DFT results

Formula	System	Functional	Remark	Result
0.781 at.% Ti-substituted Ge (Fd-3m, impurity density 3.4×10²⁰ cm⁻³)	periodic neutral impurities, r2SCAN lattice of the undoped host, spin-orbit coupling neglected, conduction band minimum taken at the L point	HSE06 on r²SCAN geometries	not checked against measurements	Ω_cell × rms electron–dopant matrix element Mkk′ for k and k′ 0.96 Å⁻¹ apart at 0.02 eV from the band edge 90 eV Å³
R3m-phase InGaZnO4 doped on the Ga site at Sc/(Sc + Ga) = 11.1 at.% (1.4×10²¹ Sc atoms/cm³)	crystal with separate Ga and Zn layers, neutral dopants in a periodic supercell, undoped r2SCAN lattice parameters, without SOC	LAK on r²SCAN geometries	not checked against measurements	Ω_cell × rms electron–dopant matrix element Mkk′ for k and k′ 0.73 Å⁻¹ apart at 1.51 eV from the band edge 57 eV Å³
R3m-phase InGaZnO4 doped on the O site at S/(S + O) = 2.78 at.% (1.4×10²¹ S atoms/cm³)	Ga/Zn layer-ordered crystal, charge-neutral dopants repeated periodically, Ga_1Zn_3-coordinated Cs site, cell at the pristine-host r2SCAN lattice, spin-orbit omitted	HSE06 on r²SCAN geometries	not checked against measurements; another form is close in energy, and other methods may prefer it	Ω_cell × rms electron–dopant matrix element Mkk′ for k and k′ 0.73 Å⁻¹ apart at 1.51 eV from the band edge 18 eV Å³
wurtzite CdSe (P63mc) with Cl on 6.25% of the Se sites (1.1×10²¹ cm⁻³)	periodic array of neutral dopants, at the undoped r2SCAN+rVV10 lattice, no spin-orbit coupling	r2SCAN	not checked against measurements	Ω_cell × rms electron–dopant matrix element Mkk′ for k and k′ 0.45 Å⁻¹ apart at 0.98 eV from the band edge 54 eV Å³
P-4m2 InAlP2 doped with 3.4×10^20 cm^-3 Se on P sites (1.56% substitution)	ordered alloy, periodic dopants in charge state q = 0, undoped lattice parameters from r2SCAN, w/o SOC	LAK on r²SCAN geometries	not checked against measurements	Ω_cell × rms electron–dopant matrix element Mkk′ for k and k′ 1.11 Å⁻¹ apart at 0.14 eV from the band edge 98 eV Å³
R3m-phase InGaZnO4 doped on the Ga site at Y/(Y + Ga) = 11.1 at.% (1.4×10²¹ Y atoms/cm³)	crystal with separate Ga and Zn layers, neutral dopants in a periodic supercell, undoped r2SCAN lattice parameters, without SOC	r2SCAN	not checked against measurements	Ω_cell × rms electron–dopant matrix element Mkk′ for k and k′ 0.73 Å⁻¹ apart at 1.51 eV from the band edge 53 eV Å³
MgZnO2 (Pmc21) with Sn on 3.12% of the Mg sites (6.6×10²⁰ cm⁻³)	ordered alloy, periodic array of neutral dopants, at the undoped r2SCAN lattice, no spin-orbit coupling	TASK on r²SCAN geometries	not checked against measurements	Ω_cell × rms electron–dopant matrix element Mkk′ for k and k′ 0.56 Å⁻¹ apart at 0.78 eV from the band edge 250 eV Å³
Zn2SnO4 (P4122) with Hf on 3.12% of the Zn sites (7.7×10²⁰ cm⁻³)	periodic array of neutral dopants, site beside 6 O, at the undoped r2SCAN lattice, no spin-orbit coupling	TASK on r²SCAN geometries	not checked against measurements	Ω_cell × rms electron–dopant matrix element Mkk′ for k and k′ 0.63 Å⁻¹ apart at 1.11 eV from the band edge 72 eV Å³
2H-MoSe2 (P63/mmc) with Cl on 1.56% of the Se sites (5.0×10²⁰ cm⁻³)	bulk layered crystal, periodic array of neutral dopants, at the undoped r2SCAN+rVV10 lattice, site symmetry 3m, no spin-orbit coupling	r²SCAN on r²SCAN+rVV10 geometries	not checked against measurements; another form is close in energy, and other methods may prefer it	Ω_cell × rms electron–dopant matrix element Mkk′ for k and k′ 1.10 Å⁻¹ apart at 0.02 eV from the band edge 42 eV Å³
R3m-phase InGaZnO4 doped on the Zn site at Ta/(Ta + Zn) = 11.1 at.% (1.4×10²¹ Ta atoms/cm³)	crystalline, separate Ga and Zn layers, periodic dopants (q = 0, site sym. m), undoped r2SCAN cell, w/o SOC	HSE06 on r²SCAN geometries	not checked against measurements; another form is close in energy, and other methods may prefer it	Ω_cell × rms electron–dopant matrix element Mkk′ for k and k′ 0.73 Å⁻¹ apart at 1.51 eV from the band edge 32 eV Å³
Zn2SnO4 (P4122) doped with 1.5×10^21 cm^-3 W on Zn sites (6.25% substitution)	periodic supercell, dopant charge state q = 0, site next to 6 O, undoped r2SCAN cell parameters, site point group 2, SOC not included	HSE06 on r²SCAN geometries	not checked against measurements	Ω_cell × rms electron–dopant matrix element Mkk′ for k and k′ 0.81 Å⁻¹ apart at 1.69 eV from the band edge 12 eV Å³
hexagonal GaN (P63mc) with Zr substituting for 2.78% of the Ga atoms (1.2×10²¹ cm⁻³)	periodic dopants in the neutral charge state, lattice vectors of the r2SCAN-relaxed undoped host, spin-orbit effects omitted	LAK on r²SCAN geometries	not checked against measurements	Ω_cell × rms electron–dopant matrix element Mkk′ for k and k′ 0.61 Å⁻¹ apart at 1.21 eV from the band edge 18 eV Å³